Formula, Symmetry, Theory, Result
sodium tantalum nitride NaTa2N3, P-3m1, r²SCAN, shear modulus 109 GPa; Young modulus 270 GPa
Cu5Al25TeS39, P1, r²SCAN+rVV10, formation energy from the elements -1.1 eV/atom